Task: estimate the r²SCAN result for DyYbMg6 (P4/mmm, no. 123).
Answer: bulk modulus 39 GPa

Q: What does r²SCAN+rVV10 give for Mg2Pd2GeTe (1 0 0) (P-4m2, no. 115)?
A: The workfunction is 4.91 eV.